[r2SCAN+DMFT at 600 K, paramagnetic] Hg2NiTeO6 (R-3, rhombohedral), double counting: following, kelvin: 600: paramagnet's gap by DMFT = 2.1 eV, paramagnet's largest lasting local moment along one axis by DMFT = 1.86 μB, largest instantaneous local moment along one axis by DMFT = 1.90 μB
[r2SCAN+DMFT at 600 K with J = 1 eV and a fixed double counting, paramagnetic] Fe21Al2B6 (Fm-3m), j: 1.0, double counting: fixed, kelvin: 600: paramagnet's gap by DMFT = 0.0 eV, paramagnet's largest lasting local moment along one axis by DMFT = 2.38 μB, largest instantaneous local moment along one axis by DMFT = 2.68 μB